Ti3Nb3B4 [Amm2] was studied in r2SCAN meta-GGA, where its stiffness coefficient c44 equals 159 GPa, its stiffness coefficient c55 equals 160 GPa and its stiffness coefficient c66 equals 177 GPa.

Within r2SCAN meta-GGA, RuSe2 [Pnnm] is found to have a stiffness coefficient c44 of 65.3 GPa, a stiffness coefficient c55 of 109 GPa and a stiffness coefficient c66 of 112 GPa.

Cs2CuCl7 [I4/mmm] was studied in r²SCAN+rVV10, where its stiffness coefficient c11 equals 30.5 GPa, its stiffness coefficient c12 equals 22.3 GPa, its stiffness coefficient c13 equals 5.1 GPa, its stiffness coefficient c33 equals 41.5 GPa, its stiffness coefficient c44 equals 6.6 GPa and its stiffness coefficient c66 equals 16.4 GPa.

beta-Nb2C [P-31m] was studied in r2SCAN meta-GGA, where its stiffness coefficient c11 equals 418 GPa, its stiffness coefficient c12 equals 176 GPa, its stiffness coefficient c13 equals 156 GPa, its stiffness coefficient c33 equals 442 GPa, its stiffness coefficient c44 equals 125 GPa and its stiffness coefficient c15 equals -17.7 GPa.

CaYCuTe3 [Cmcm] was studied in r²SCAN+rVV10, where its stiffness coefficient c11 equals 99.7 GPa, its stiffness coefficient c12 equals 31.2 GPa, its stiffness coefficient c13 equals 18.5 GPa, its stiffness coefficient c22 equals 72.9 GPa, its stiffness coefficient c23 equals 29.3 GPa and its stiffness coefficient c33 equals 78.9 GPa.

FeCoPd4 [P4/mmm] was studied in r2SCAN meta-GGA, where its stiffness coefficient c11 equals 291 GPa, its stiffness coefficient c12 equals 94.8 GPa, its stiffness coefficient c13 equals 138 GPa, its stiffness coefficient c33 equals 237 GPa, its stiffness coefficient c44 equals 86.4 GPa and its stiffness coefficient c66 equals 32.3 GPa.

EuZnAsF [P4/nmm] was studied in r2SCAN meta-GGA, where its stiffness coefficient c11 equals 131 GPa, its stiffness coefficient c12 equals 30.2 GPa, its stiffness coefficient c13 equals 40.8 GPa, its stiffness coefficient c33 equals 81.3 GPa, its stiffness coefficient c44 equals 37.1 GPa and its stiffness coefficient c66 equals 26.9 GPa.

Within r2SCAN meta-GGA, BaIn5 [P6/mmm] is found to have a stiffness coefficient c11 of 58.7 GPa, a stiffness coefficient c12 of 40.5 GPa, a stiffness coefficient c13 of 16.2 GPa, a stiffness coefficient c33 of 51.7 GPa and a stiffness coefficient c44 of 16.6 GPa.

Within r2SCAN meta-GGA, Ba2Sn3Ge2 [C2/m] is found to have a stiffness coefficient c44 of 24.8 GPa, a stiffness coefficient c55 of 10.7 GPa, a stiffness coefficient c66 of 29.6 GPa, a stiffness coefficient c15 of 0.2 GPa, a stiffness coefficient c25 of 4.5 GPa and a stiffness coefficient c35 of 0.4 GPa.

YNi4Cu [Cmmm] was studied in r2SCAN meta-GGA, where its stiffness coefficient c11 equals 235 GPa, its stiffness coefficient c12 equals 111 GPa, its stiffness coefficient c13 equals 112 GPa, its stiffness coefficient c22 equals 240 GPa, its stiffness coefficient c23 equals 90.3 GPa and its stiffness coefficient c33 equals 294 GPa.

Within r2SCAN meta-GGA, Na2ZnS2 [Ibam] is found to have a stiffness coefficient c11 of 52.4 GPa, a stiffness coefficient c12 of 34.5 GPa, a stiffness coefficient c13 of 23.4 GPa, a stiffness coefficient c22 of 62.7 GPa, a stiffness coefficient c23 of 22.8 GPa and a stiffness coefficient c33 of 49.4 GPa.

ScPd6Ga [Cmmm] was studied in r2SCAN meta-GGA, where its stiffness coefficient c44 equals 71.9 GPa, its stiffness coefficient c55 equals 95.2 GPa and its stiffness coefficient c66 equals 77.9 GPa.

PdCuAuIn [Pmmm] was studied in r2SCAN meta-GGA, where its stiffness coefficient c44 equals 46.2 GPa, its stiffness coefficient c55 equals 40.4 GPa and its stiffness coefficient c66 equals 64.0 GPa.

Cd2Sn2SbAs3 [C2] was studied in r²SCAN+rVV10, where its stiffness coefficient c44 equals 31.5 GPa, its stiffness coefficient c55 equals 21.1 GPa, its stiffness coefficient c66 equals 32.4 GPa, its stiffness coefficient c15 equals -9.2 GPa, its stiffness coefficient c25 equals 0.4 GPa and its stiffness coefficient c35 equals 7.8 GPa.

ZrNbW [Imma] was studied in r2SCAN meta-GGA, where its stiffness coefficient c44 equals 69.9 GPa, its stiffness coefficient c55 equals 59.4 GPa and its stiffness coefficient c66 equals 51.9 GPa.

Within r2SCAN meta-GGA, SrPtF6 [R-3m] is found to have a stiffness coefficient c11 of 83.8 GPa, a stiffness coefficient c12 of 54.8 GPa, a stiffness coefficient c13 of 44.6 GPa, a stiffness coefficient c33 of 154 GPa, a stiffness coefficient c44 of 30.9 GPa and a stiffness coefficient c14 of -1.7 GPa.

Within r2SCAN meta-GGA, SrAg3In [Cm] is found to have a stiffness coefficient c46 of -2.6 GPa.

LaMgAuGa2 [Imm2] was studied in r2SCAN meta-GGA, where its stiffness coefficient c44 equals 50.5 GPa, its stiffness coefficient c55 equals 42.6 GPa and its stiffness coefficient c66 equals 42.5 GPa.

Within r²SCAN+rVV10, GaAlSe3 [Cc] is found to have a stiffness coefficient c11 of 75.8 GPa, a stiffness coefficient c12 of 22.6 GPa, a stiffness coefficient c13 of 16.3 GPa, a stiffness coefficient c22 of 66.3 GPa, a stiffness coefficient c23 of 14.9 GPa and a stiffness coefficient c33 of 98.1 GPa.

Within r²SCAN+rVV10, AgOCN [P2_1/m] is found to have a stiffness coefficient c44 of 11.3 GPa, a stiffness coefficient c55 of 7.1 GPa, a stiffness coefficient c66 of 5.9 GPa, a stiffness coefficient c15 of -0.6 GPa, a stiffness coefficient c25 of 7.1 GPa and a stiffness coefficient c35 of 3.6 GPa.

Within r2SCAN meta-GGA, V6WRu [Amm2] is found to have a stiffness coefficient c44 of 42.1 GPa, a stiffness coefficient c55 of 89.8 GPa and a stiffness coefficient c66 of 32.8 GPa.

Ag2MnGeS4 [I-4] was studied in r2SCAN meta-GGA, where its stiffness coefficient c16 equals 0.0 GPa.

Sc6GeP2Te3 [C2/m] was studied in r2SCAN meta-GGA, where its stiffness coefficient c11 equals 171 GPa, its stiffness coefficient c12 equals 31.1 GPa, its stiffness coefficient c13 equals 37.8 GPa, its stiffness coefficient c22 equals 149 GPa, its stiffness coefficient c23 equals 59.8 GPa and its stiffness coefficient c33 equals 142 GPa.

La2RhRuO8 [P-1] was studied in r2SCAN meta-GGA, where its stiffness coefficient c44 equals 62.0 GPa, its stiffness coefficient c55 equals 50.7 GPa, its stiffness coefficient c66 equals 62.5 GPa, its stiffness coefficient c14 equals 1.9 GPa, its stiffness coefficient c15 equals 21.9 GPa and its stiffness coefficient c16 equals 5.9 GPa.